DFT results

YMoN3 (Ama2)
functional: r²SCAN
remark: doubtful
mean electron effective mass: 0.69 electron masses

SrNiPdSi (P63mc)
functional: r²SCAN
calculated band gap: 0.00 eV